Computed values

r²SCAN gives BaCa₂Ga₂Al₂ intermetallic (space group R3̄m, No. 166) a spectral position of the reflectivity minimum of 410 nm and a reflectance at the dip minimum of 50 %.
r²SCAN predicts that MgTiPtGa intermetallic (space group F4̄3m, No. 216) has a spectral position of the reflectivity minimum of 520 nm and a reflectance at the dip minimum of 39 %.
r²SCAN predicts that ScPtAl₅ intermetallic (space group P4/mmm, No. 123) has a spectral position of the reflectivity minimum of 660 nm and a reflectance at the dip minimum of 52 %.
r²SCAN predicts that CaPt (space group P63/mmc) has a spectral position of the reflectivity minimum of 510 nm and a reflectance at the dip minimum of 27 %.
r²SCAN gives PdAuBi intermetallic (space group I4mm, No. 107) a spectral position of the reflectivity minimum of 600 nm and a reflectance at the dip minimum of 55 %.
r²SCAN gives Y2ScGa2 (space group P4/mbm) a spectral position of the reflectivity minimum of 500 nm and a reflectance at the dip minimum of 37 %.
r²SCAN predicts that YAl6 (space group P4/nbm) has a spectral position of the reflectivity minimum of 630 nm and a reflectance at the dip minimum of 63 %.
r²SCAN gives Ti₄CoNi intermetallic (space group P4/mmm, No. 123) a spectral position of the reflectivity minimum of 430 nm and a reflectance at the dip minimum of 49 %.
r²SCAN gives Ru₃RhAl₄ intermetallic (space group I4/mmm, No. 139) a spectral position of the reflectivity minimum of 590 nm and a reflectance at the dip minimum of 31 %.
r²SCAN gives Rb4AcPa3O12 (space group Im-3m) a spectral position of the reflectivity minimum of 600 nm and a reflectance at the dip minimum of 2 %.
r²SCAN predicts that Ba₂PdScO₆ (barium palladium scandium oxide) (space group Fm3̄m, No. 225) has a spectral position of the reflectivity minimum of 390 nm and a reflectance at the dip minimum of 18 %.
r²SCAN predicts that Ca₂CuZn intermetallic (space group P4/mmm, No. 123) has a spectral position of the reflectivity minimum of 460 nm and a reflectance at the dip minimum of 43 %.
r²SCAN predicts that La₂CdIn intermetallic (space group Fm3̄m, No. 225) has a spectral position of the reflectivity minimum of 410 nm and a reflectance at the dip minimum of 50 %.
r²SCAN predicts that MgNbIrCu (space group F-43m) has a spectral position of the reflectivity minimum of 500 nm and a reflectance at the dip minimum of 49 %.
r²SCAN gives La₄PtZn₃ intermetallic (space group P4/mmm, No. 123) a spectral position of the reflectivity minimum of 720 nm and a reflectance at the dip minimum of 58 %.
r²SCAN gives Hf₂TiZnN (hafnium titanium zinc nitride) (space group P4/mmm, No. 123) a spectral position of the reflectivity minimum of 520 nm and a reflectance at the dip minimum of 48 %.
r²SCAN gives BaRhSn intermetallic (space group P4/nmm, No. 129) a spectral position of the reflectivity minimum of 550 nm and a reflectance at the dip minimum of 38 %.
r²SCAN predicts that HfCo₂Cu intermetallic (space group P4/mmm, No. 123) has a spectral position of the reflectivity minimum of 460 nm and a reflectance at the dip minimum of 55 %.
r²SCAN predicts that TiPdCuZn intermetallic (space group F4̄3m, No. 216) has a spectral position of the reflectivity minimum of 440 nm and a reflectance at the dip minimum of 36 %.
r²SCAN predicts that Sc₅Pd₆Ga intermetallic (space group Immm, No. 71) has a spectral position of the reflectivity minimum of 410 nm and a reflectance at the dip minimum of 28 %.
r²SCAN predicts that ThRuHg (space group Cmcm) has a spectral position of the reflectivity minimum of 560 nm and a reflectance at the dip minimum of 52 %.
r²SCAN gives AlMnCu₂ Heusler alloy (space group Fm3̄m, No. 225) a spectral position of the reflectivity minimum of 480 nm and a reflectance at the dip minimum of 25 %.
r²SCAN gives Zr6NiIr5 (space group Immm) a spectral position of the reflectivity minimum of 480 nm and a reflectance at the dip minimum of 41 %.
r²SCAN predicts that Nb₂Ni₄Zn₃ intermetallic (space group P3̄m1, No. 164) has a spectral position of the reflectivity minimum of 740 nm and a reflectance at the dip minimum of 52 %.